First-principles data

1. pristine Pd(111), N atom (bonded to 2 C and Si, and to Pd of the surface; one of 2 alike) of intact adsorbed SiMe2(NMe2)2, adsorption density 0.95 nm⁻²: r²SCAN ΔSCF on r²SCAN+rVV10 geometries (remark: not checked against measurements) N 1s CLS (reference: N bonded to 2 C and Si in gaseous BDMADMS, adsorbate-free surface WF added) 0.76 eV, initial-state part of the N 1s shift (relative to N bonded to 2 C and Si in gaseous SiMe2(NMe2)2, after adding the adsorbate-free surface's work function) 3.33 eV, final-state (screening) part of the N 1s shift (relative to N bonded to 2 C and Si in gaseous SiMe2(NMe2)2, after adding the adsorbate-free surface's work function) -2.57 eV
2. interstitial H in amorphous In-Ge oxide (In:Ge = 5:1), Fermi level at the conduction band minimum, against ½H2: HSE06 (remark: a learned potential made the glass; not checked against measurements) standard deviation of the defect formation energy across sites (q = +1) 0.29 eV, std. dev. of ΔE_f among defect sites (charge state -1, only hydride sites kept at -1) 0.25 eV
3. amorphous-phase Ga₂O₃, O atom (bonded to 3 Ga at 1.82 to 2.00 Å) (the higher in coupling of 2 such), non-defective cell, melt-quench realization 7: LAK on r²SCAN geometries (remark: such values missed their lab check; a learned potential made the glass) ¹⁷O quadrupole coupling constant (C_Q) 6.28 MHz
4. InGaAs₂, recoil event initiated on the indium sublattice, CuAu-type ordered zincblende, As_4 first-neighbour shell, 144 atoms, T = 0 K, direction [0.59 -0.24 1] at 47° to the closest bond, passing 1.1 Å from the As atom 4.7 Å ahead, one MD run with a 13.1 eV recoil: RPBE on r²SCAN geometries (remark: not checked against measurements) stored energy E_stored of the displacement damage after structural relaxation 3.29 eV
5. aluminum nitride, calcium–magnesium defect pair (Ca_Al–Mg_Al), charge -1, spin 1/2, about Cs symmetry, nucleus: N with 4 Al at 1.86 to 1.91 Å, 2.8 Å from the atom with the most spin, mean of 2 alike: HSE06 site-projected net spin of p character (PAW sphere) 0.035 electrons
6. gaseous PMe2(NHtBu), name: (tert-butylamino)dimethylphosphine: binary-encounter-Bethe (BEB) theory on G0W0 levels//ωB97X-D3(BJ) (remark: not checked against measurements) total ionization cross section at an incident electron energy of 10 eV 0.499 Å², total ionization cross section at an incident electron energy of 12 eV 1.32 Å², total ionization cross section at an incident electron energy of 15 eV 3.75 Å², total ionization cross section at an incident electron energy of 20 eV 9.47 Å², total ionization cross section at an incident electron energy of 30 eV 17.5 Å², total ionization cross section at an incident electron energy of 50 eV 23.8 Å²
7. interstitial H in amorphous In-Al-Zn oxide (In:Al:Zn = 3:1:2), mean over sites: HSE06 (relaxed in HSE06) + transition-state theory with r²SCAN prefactors (remark: a learned potential made the glass; not checked against measurements; leaves out hops that are too fast for the theory, which lowers the mean) common logarithm of the proton jump frequency in s⁻¹ from one O to another over the lowest barrier, charge state +1, at 100 °C 4.4, common logarithm of the proton jump frequency in s⁻¹ from one O to another over the lowest barrier, charge state +1, at 250 °C 6.9, common logarithm of the proton jump frequency in s⁻¹ from one O to another over the lowest barrier, charge state +1, at 400 °C 8.3
8. unsupported (111) nanosheet comprising 5 cationic layers of orthorhombic Pbcn-ZrO₂, indexed with a = 5.0 Å, b = 5.6 Å, c = 5.2 Å, 2 × (O → NH) per 48 Å² on each surface: r²SCAN+rVV10 (remark: not checked against measurements; the Pbcn crystal isn't quite a minimum; it may have no barrier to the lower form; sensitive to the arrangement of H; only metastable; the k-mesh can miss a band edge) mean electron affinity of the two faces 1.95 eV, calculated energy band gap (counting any surface states) 3.92 eV
9. gas-phase dissociative ionization e⁻ + NbCl4(NHtBu) → NbCl4 + NHtBu⁺ (rearranged) + 2 e⁻: r²SCAN-D4//ωB97X-D3(BJ) (remark: not checked against measurements) thermochemical threshold at 0 K 7.68 eV
10. vitreous InGaZnO₄, reaction Zn-O + NH3 → Zn-NH2 + H-O of one molecule with one Zn-O bond, at one 1.97 Å bond picked for a low transition state, with the attacked Zn bonded to 5 O, and the leaving O to 2 Zn, 1 Ga and 1 In at angles of 91°, 104° and 148° to the bond: r²SCAN+rVV10 (remark: barely checked against measurements; a learned potential made the glass; other bonds change too; probably about 0.2 eV too low, to judge by coupled cluster on molecules; the search is unsure in glasses with a metal; the attacked bond doesn't fully break; includes a lasting rearrangement of the glass; a higher saddle may lie on the way) TS energy (relative to the isolated molecule and bare glass) -0.07 eV
11. α-cristobalite SiO₂(101) surface with 4.9 single silanol groups per nm², band of the O-H stretch of hydrogen-bonded OH bonded to Si (one mode per cell) at the reacting site after the step O-HfCl3* + O → O-HfOCl2* + Cl (earlier: HfCl4 binds at O-H and loses Cl as HCl), 1.6 nm² supercell: r²SCAN+rVV10 (remark: such values missed their lab check in r2SCAN+rVV10; the product may have lower forms) ω_harm 3373 cm-1, vibrational wavenumber in the harmonic approximation with hydrogen exchanged for deuterium 2465 cm-1
12. boron nitride (F4̄3m), manganese substituting for boron (Mn_B), charge 0, spin 2, about D2d symmetry, nucleus: B with 4 N at 1.50 to 1.58 Å, 2.63 Å from the atom with the most spin, mean of 4 alike: r²SCAN on HSE06 geometries (remark: the ground state is unsure) e²qQ/h for ¹¹B 0.33 MHz, site spin magnetisation (Voronoi-cell integration) 0.016 electrons
13. bare (110)-oriented GaAs substrate, etch step CH3Cl(g) → CH3 (on 1 As) + Cl (on 1 Ga) (CH3Cl breaking its C-Cl bond), 1.35 nm² supercell: r²SCAN+rVV10 scissile Cl–C bond length in the transition structure 2.17 Å, TS imag. freq. (lower limit) 419 cm-1
14. interstitial Si near the interface of SiO2 on Si(001) (model 3), 5.4 Å into the Si from interface 1, bonded to 4 Si at charge +2, bonded to 4 Si at charge -1: HSE06 (remark: one site in one model; the defect moves or rebonds away from this site; its depth differs with its charge; this method missed its lab check; includes rebonding) ΔQ (+2/0) 22.3 amu^½ Å
15. Si₂Cl₆* → SiCl₂SiCl₃* + Cl* step on Si-terminated CoSi₂(111) at an acetylacetonate (acac) precoverage of 3.4 nm⁻², 1.49 nm² cell, acac: acetylacetonate: rev-vdW-DF2 (remark: the layer has a lower arrangement that the search missed; counts from the reactant's rearranged layer; the top may be too high, as its layer is in a higher form than the reactant's; the barrier may be too low, as DFT didn't follow the whole path) Si-Cl bond length in the transition state (breaking bond) 2.43 Å, absolute value of the transition-state imaginary frequency, frozen slab 154 cm-1, net adsorbate charge at the transition state from Bader analysis -0.77 e, zero-point energy correction to the forward activation energy -0.05 eV
16. an O vacancy in amorphous In-Ga-Zn oxide (In:Ga:Zn = 1:1:4), 156-atom sample no. 5: HISS + transition-state theory with r²SCAN prefactors (remark: a learned potential made the glass; not checked against measurements; corrected for the glass's own relaxation) log10 of the defect diffusion coefficient in cm²/s at 100 °C, with the Fermi level at the CBM and trapping at charge 0 -24.5